Relaxed structures from a DFT study of a free-standing 1.47 nm diameter [111] nanowire of CoAl (Pm-3m); 74 atoms per repeat

They can include metastable forms, forms that only their symmetry keeps from distorting, and reference structures, such as a clean host or a free molecule. Many lattices were held, and may come from another functional.

A wire (37 Al and 37 Co atoms), relaxed in PBEsol:
74
Lattice="4.8899 0 0 0 24.8 0 0 -12.4 21.4774" pbc="T F F"
Al 4.071 5.077 4.67
Al 0.819 7.323 4.67
Al 2.491 2.776 4.809
Al 2.399 9.624 4.809
Co 1.634 5.055 4.853
Co 3.256 7.345 4.853
Co 0.061 2.86 4.954
Co 4.829 9.54 4.954
Al 4.071 1.506 6.732
Al 0.818 10.894 6.731
Co 1.634 1.675 6.805
Al 0.847 3.936 6.817
Co 3.301 3.927 6.803
Co 0 6.2 6.777
Al 2.445 6.2 6.766
Co 1.589 8.473 6.802
Al 4.043 8.465 6.816
Co 3.256 10.725 6.805
Al 0.819 0.383 8.677
Al 4.071 12.017 8.677
Co 3.256 0.53 8.787
Co 0 2.769 8.758
Al 2.445 2.76 8.752
Co 1.641 5.066 8.775
Al 4.084 5.055 8.755
Al 0.806 7.345 8.755
Co 3.249 7.334 8.775
Co 0 9.631 8.758
Al 2.445 9.64 8.752
Co 1.634 11.869 8.787
Al 2.399 -0.647 10.739
Co 4.829 -0.479 10.739
Co 1.589 1.655 10.739
Al 4.043 1.671 10.739
Al 0.806 3.909 10.739
Co 3.249 3.933 10.739
Co 0 6.2 10.739
Al 2.445 6.2 10.739
Co 1.641 8.467 10.739
Al 4.084 8.491 10.739
Al 0.846 10.729 10.739
Co 3.301 10.745 10.739
Co 0.061 12.88 10.739
Al 2.491 13.047 10.739
Co 3.256 0.531 12.69
Co 0 2.769 12.719
Al 2.445 2.76 12.725
Co 1.641 5.066 12.702
Al 4.084 5.055 12.722
Al 0.806 7.345 12.722
Co 3.249 7.334 12.702
Co 0 9.631 12.719
Al 2.445 9.64 12.725
Co 1.634 11.869 12.69
Al 0.819 0.383 12.8
Al 4.071 12.017 12.8
Al 4.071 1.506 14.746
Co 1.634 1.675 14.673
Al 0.846 3.935 14.661
Co 3.301 3.927 14.675
Co 0 6.2 14.7
Al 2.445 6.2 14.711
Co 1.589 8.473 14.675
Al 4.043 8.464 14.661
Co 3.256 10.725 14.673
Al 0.818 10.894 14.746
Co 0.061 2.86 16.523
Co 4.829 9.54 16.523
Co 1.634 5.055 16.624
Co 3.256 7.344 16.624
Al 2.491 2.776 16.669
Al 2.399 9.624 16.669
Al 4.071 5.077 16.808
Al 0.818 7.323 16.807

A wire (37 Al and 37 Co atoms, net moment 8.2 μB), relaxed in PBEsol:
74
Lattice="4.8899 0 0 0 24.8 0 0 -12.4 21.4774" pbc="T F F"
Al 4.066 5.078 4.676
Al 0.824 7.322 4.676
Al 2.5 2.773 4.803
Al 2.39 9.627 4.803
Co 0.078 2.851 4.938
Co 1.628 5.048 4.851
Co 3.262 7.352 4.851
Co 4.812 9.549 4.938
Al 4.066 1.511 6.736
Al 0.824 10.889 6.736
Co 1.628 1.677 6.797
Al 0.842 3.935 6.815
Co 3.296 3.928 6.803
Co 0 6.2 6.778
Al 2.445 6.2 6.764
Co 1.594 8.473 6.803
Al 4.048 8.465 6.815
Co 3.262 10.723 6.797
Al 0.824 0.389 8.679
Al 4.066 12.011 8.679
Co 3.262 0.525 8.792
Co 0 2.77 8.758
Al 2.445 2.757 8.751
Co 1.641 5.065 8.773
Al 4.083 5.055 8.756
Al 0.807 7.345 8.756
Co 3.249 7.335 8.773
Co 0 9.631 8.758
Al 2.445 9.643 8.751
Co 1.628 11.875 8.792
Al 2.39 -0.653 10.739
Co 4.812 -0.499 10.739
Co 1.594 1.655 10.739
Al 4.048 1.67 10.739
Al 0.807 3.91 10.739
Co 3.249 3.93 10.739
Co 0 6.2 10.739
Al 2.445 6.2 10.739
Co 1.641 8.47 10.739
Al 4.083 8.49 10.739
Al 0.842 10.73 10.739
Co 3.296 10.745 10.739
Co 0.078 12.899 10.739
Al 2.5 13.053 10.739
Co 3.262 0.525 12.685
Co 0 2.77 12.719
Al 2.445 2.757 12.726
Co 1.641 5.065 12.704
Al 4.083 5.055 12.722
Al 0.807 7.345 12.722
Co 3.249 7.335 12.704
Co 0 9.63 12.719
Al 2.445 9.643 12.726
Co 1.628 11.875 12.685
Al 0.824 0.389 12.799
Al 4.066 12.011 12.798
Al 4.066 1.511 14.742
Co 1.628 1.677 14.68
Al 0.842 3.935 14.662
Co 3.296 3.927 14.675
Co 0 6.2 14.7
Al 2.445 6.2 14.714
Co 1.594 8.473 14.675
Al 4.048 8.465 14.662
Co 3.262 10.723 14.68
Al 0.824 10.889 14.742
Co 0.078 2.851 16.54
Co 4.812 9.549 16.54
Co 1.628 5.048 16.627
Co 3.262 7.352 16.627
Al 2.5 2.773 16.674
Al 2.39 9.627 16.674
Al 4.066 5.078 16.801
Al 0.824 7.322 16.801
